Computed values

Within PBEsol on rescaled r2SCAN geometries (VASP), Re on Ru's site at the intrinsic stacking fault on (111) in Ru (Fm-3m) (remark: not checked against measurements) is found to have a segregation energy at the site closest to the fault plane (negative = bound) of -0.037 eV. Within PBEsol + Boltzmann transport with a constant mean free path, MgAl2Si2 (P-3m1) (DFT-r2SCAN optimised crystal structure) (remark: the same calculation in r2SCAN missed its lab check) is found to have a weak-field ordinary Hall coefficient at 295 K with the magnetic field along the a axis of -8.16 ×10⁻¹⁰ m³/C, a normal Hall coefficient at 295 K in a weak magnetic field parallel to c (negative for n-type conduction) of -9.88 ×10⁻¹⁰ m³/C and an orientationally averaged weak-field ordinary Hall coefficient at 295 K of -8.74 ×10⁻¹⁰ m³/C.